Calculated properties

formula	symmetry	case	theory	remark	result
O(2×1)/Mo(110) (θ = 0.50 ML, threefold hollow)	-	reaction N2H4 → NHNH2* + H* (dissociative adsorption), surface cell area 1.12 nm²	transition-state theory on RPBE//r²SCAN+rVV10	r2SCAN+rVV10 missed its lab check on barriers	log₁₀ of the first-order rate constant for reaction from the adsorbed state, in s⁻¹, at 100 °C 6.2; log₁₀ of the first-order rate constant for reaction from the adsorbed state, in s⁻¹, at 200 °C 7.6; log₁₀ of the first-order rate constant for reaction from the adsorbed state, in s⁻¹, at 300 °C 8.6; log₁₀ of the first-order rate constant for reaction from the adsorbed state, in s⁻¹, at 400 °C 9.2
SiBr2I2 adsorbed on Si-terminated tetragonal WSi2(112)	-	-	RPBE//rev-vdW-DF2	the same calculation in rev-vdW-DF2 missed its lab check; an adsorbate has partly split; a pose with a barely broken bond is lower; some starts fell apart, so it may be short-lived	chemisorption or physisorption energy (negative if bound) 0.06 eV; formation energy ΔE_f with respect to gaseous HBr, SiH4, HI and H2 -2.41 eV
isolated neutral Si–Lu atom pair	-	lowest-lying state found, unrestricted orbitals	scalar-relativistic ωB97M-V	unlike r2SCAN's	N↑ − N↓ at 0.6 Å separation 1
monoclinic-phase (001) HfO2 on top of a-SiO2	-	O atom (bonded to 2 Hf at 1.89 to 2.03 Å with an angle of 113°; 4.5 Å from the defect's centre; 0.3 Å into the monoclinic HfO2 from the interface) at an O vacancy with added 2 H (charge 0; 0.3 Å into the amorphous SiO2 from the interface) in a stack	hybrid DFT (HSE06)	one small model of the interface; atoms move off their sites	IAO partial charge on O in the ground state -0.70 e
amorphous Ga-Zn oxide (Ga:Zn = 1:2)	-	O atom (bonded to 1 Ga and 3 Zn; 3.80 Å from the defect) (the lower in coupling of 2 such) at interstitial H (charge +1; as a hydroxyl; nearest metals Ga at 2.4 Å, Zn at 2.5 Å, Zn at 2.5 Å, Zn at 2.6 Å and Zn at 2.8 Å)	HSE06 on r²SCAN geometries	such values missed their lab check; a learned potential made the glass; includes a lasting rearrangement of the glass	nuclear quadrupole coupling constant C_Q of ¹⁷O -2.45 MHz
LiPd2Sn	Fm-3m	(111) single crystal, in-plane transport perpendicular to [10-1], fully diffuse surface scattering (p = 0)	r²SCAN + a Boltzmann size-effect model	not checked against measurements; its bulk resistivity comes from a calculation that missed its lab check; the phonons aren't converged; the lattice has imaginary phonons at 295 K in one or more functionals	resistivity at 295 K for a film thickness of 5 nm 17.7 micro-ohm cm; resistivity at 295 K for a film thickness of 10 nm 13.5 micro-ohm cm; resistivity at 295 K for a film thickness of 20 nm 11.2 micro-ohm cm
the gas-phase dissociation EtCOOH → CH3CH2CO2 + H	-	parent molecule: propionic acid	CCSD(T)//ωB97X-D3(BJ)	not checked against measurements	bond cleavage energy at 0 K 4.69 eV
Ge(100)-(2×1):H with one H bonded to each Ge of every dimer	-	band of the rock of CH2 bonded to C and N (mixed with the rock of CH3 bonded to C; rock of CH3 bonded to N; the higher in wavenumber of 2 such; 2 modes per cell) at the reacting site after the step Ge-H* + Hf(NEtMe)4 → Ge-Hf(NEtMe)3* + HNEtMe, 1.3 nm² supercell	DFT-PBEsol	not checked against measurements; the product may have lower forms; rough, from few k-points	IR intensity per cell summed over both in-plane directions 5.7 km/mol
gaseous Zn2(C10H24N3O)2(Et)2 in the saturated vapor over solid Zn2(C10H24N3O)2(Et)2 (C10H24N3O has SMILES CN(C)CC([O-])(CN(C)C)CN(C)C)	-	crystalline molecular solid, P-1 symmetry, primitive-cell Z = 1	r²SCAN+rVV10//rev-vdW-DF2	the same calculation in rev-vdW-DF2 missed its lab check on differences between like compounds; melting and decomposition are ignored	mole fraction at T(P_vap = 1 Torr) 0.0087
P42/nmc-phase HfO2 (tetragonal)	-	ε_xx = ε_yy = -3% referred to the polar phase's (001) plane, this phase's own lowest-energy orientation	RPA@r²SCAN on r²SCAN+rVV10 geometries	the same calculation in r2SCAN+rVV10 missed its lab check	energy above the polar Pca2_1 film 39.3 meV per formula unit
B1 MgO	-	B replacing Mg, charge 0, spin 1/2, about C3v symmetry, nucleus: O with 6 Mg at 2.09 to 2.12 Å, 2.99 Å from the atom with the most spin	DD-PBE0 on HSE06 geometries	-	¹⁷O hyperfine coupling (A_xx + A_yy + A_zz)/3 -5.95 MHz; ¹⁷O dipolar hyperfine coupling T (A∥ = a_iso + 2T) -0.35 MHz; ¹⁷O quadrupole coupling constant 0.49 MHz; net spin within the atom's Voronoi cell 0.002 electrons
rutile SnO2	P42/mnm	Rh on Sn's site	DD-RSH-CAM	a further charge may be stable	lowest stable charge state q -1 e
beta-Si3N4	-	pair made of a missing N atom and P replacing Si, lowest-energy configuration for each charge state	DFT (r2SCAN)	not checked against measurements	charge-state transition level (+2/0) referenced to the VBM 1.14 eV; rate of change with pressure of E_T − E_V for the (+2/0) level -6 meV/GPa; pressure coefficient of the (+2/0) transition level relative to the conduction band, as depth below the CBM 20 meV/GPa
a-SiO2 with an OH site density of 4.1 sites/nm²	-	reaction Mo(cht)(CO)3 → Mo(cht)(CO)2* + CO (Mo(cht)(CO)3 = tricarbonyl(cycloheptatriene)molybdenum) at a full inhibitor layer of bis(dimethylamino)dimethylsilane (bound by SiMe2(NMe2)2 + H* → SiC4H12N* + C2H7N; 2.1 per nm²), less one molecule per cell,, in-plane cell area 1.45 nm², pressure of the gas 10 Pa	transition-state theory on ωB97M-V//r²SCAN+rVV10	not checked against measurements; a lower path may exist; an unconfirmed saddle; one patch of a glass that a learned potential made; the reference layer relaxed to a lower form; the separated products may be too high; the slab has a lower form; with estimated vibrations	log10 of the net rate per site in s⁻¹ at 150 °C, ignoring competing reactions -9.8; log10 of the net rate per site in s⁻¹ at 250 °C, ignoring competing reactions -8.0; log10 of the net rate per site in s⁻¹ at 350 °C, ignoring competing reactions -6.8
In2O3 with an amorphous structure	-	O atom (bonded to 4 In; 3.68 Å from the defect) at an O vacancy (charge +2; the missing O was bonded to 4 In; nearest metals In at 2.0 Å, In at 2.4 Å, In at 2.5 Å, In at 2.7 Å and In at 3.2 Å)	LAK on r²SCAN geometries	such values missed their lab check; a learned potential made the glass; includes a lasting rearrangement of the glass	nuclear quadrupole coupling constant C_Q of ¹⁷O 1.93 MHz
beta-Ga2O3	-	Ga self-interstitial, total magnetic moment 1 μB for q = +2 and 0 μB for q = +1	HISS	one charge is never the lowest (negative U); such values missed their lab check	vertical absorption energy for exciting an electron from the defect at charge +1 to the conduction band 2.65 eV
AlN(10-10), with one NH2 on each top Al and one H on each top N, after replacing 6.5 NH2 per nm² by F	-	surface unit cell of 0.93 nm²	r²SCAN+rVV10	from a provisional projection	bond-averaged F-Al ICOHP for added F atoms with Al coordination number 1 -7.71 eV; average F–Al ICOBI of added F atoms coordinated to 1 Al 0.62
TiAlN2	I4_1/amd	alloy with ordered site occupancies	DFT (r2SCAN)	-	compression modulus 278 GPa
monoclinic ZrO2	P2_1/c	pair made of an interstitial H atom and a missing O atom, charge -1, on the O site with 4 Zr at 2.15 to 2.27 Å, atom: O with 4 Zr at 2.12 to 2.29 Å, 2.3 Å from the defect	r²SCAN ΔSCF	such values missed their lab check	ΔE_B(O 1s) relative to the same site in the perfect lattice -0.43 eV; O 1s core-level shift with respect to the site-averaged pristine bulk value -0.21 eV; initial-state O 1s binding-energy shift with respect to the corresponding site in the pristine crystal -0.34 eV; screening contribution to the O 1s binding-energy shift with respect to the corresponding site in the pristine crystal -0.09 eV
ZrO2 in the tetragonal P42/nmc phase with 3.12% yttrium and 3.12% niobium substitution on the cation sublattice	-	σ = 0, single SQS configuration, Zr30YNbO64	hybrid DFT (HSE06)	not checked against measurements	direction-averaged optical permittivity 4.74
Ru(0001)-(2×2) with 0.25 ML of O in hcp sites	-	surface Ru atom (bonded to 9 Ru, and to 2 C of the adsorbate; 1.2 Å below the adsorbate-free surface's top heavy atom) beside the adsorbed product of the step RuCp2 → C10H9Ru* + H* (RuCp2 dissociates at a C-H bond of a ring), coverage 0.99 × 10¹⁴ cm⁻²	RPBE ΔSCF on r²SCAN+rVV10 geometries	its lab check passed, but had no case like this; the product may have lower forms	binding energy of the Ru 3d5/2 photoemission line (zero at the Fermi level, calibrated using one measured line) 279.60 eV; Ru 3d5/2 core-level shift with respect to the substrate line -0.39 eV
Ta2Si	I4/mcm	Si excess of 0.2 at.%	RPBE + dilute-defect thermodynamics	the same calculation in r2SCAN missed its lab check on diffusion in compounds	effective diffusion activation energy, Si vacancy mechanism, c direction, 300 °C, including vacancy formation and migration 5.32 eV; effective diffusion activation energy, Ta vacancy mechanism, c direction, 300 °C, including vacancy formation and migration 4.51 eV; effective activation energy for diffusion along c via the Ta antisite-vacancy pair at 300 °C (formation + migration) 11.12 eV; effective activation energy for divacancy-mediated diffusion along the c axis at 300 °C (formation + migration) 6.22 eV; Q_eff (Si interstitial, ∥ c, 300 °C), formation plus migration 4.29 eV; Q_eff (Ta interstitial, ∥ c, 300 °C), formation plus migration 9.22 eV
orthorhombic Sb2Se3	Pnma	Na replacing Sb, Wyckoff 4c, CN = 6 (Se), d_avg = 2.95 Å	hybrid DFT (HSE06)	-	shortest Na–Se bond length, q = 0 2.90 Å; magnitude of the Na displacement from its lattice site for defect charge 0 0.59 Å; shortest Na–Se bond length, q = -2 2.88 Å; magnitude of the Na displacement from its lattice site for defect charge -2 0.23 Å
C doping on the O site in an amorphous HfO2 capacitor stack with Ru(0001) electrodes on both sides	-	interface #1, 1.3 Å from the electrode's outermost atomic layer, first shell of 3 Hf and 1 Ru, 10.5×10¹³/cm²	DFT-PBEsol	one site in one model; the defect moves or rebonds away from this site; includes another atom's leaving its site; includes a wider rearrangement of the stack; only its sign was checked against measurements	ΔΦ_B,n (> 0 when the effective work function increases) 0.13 eV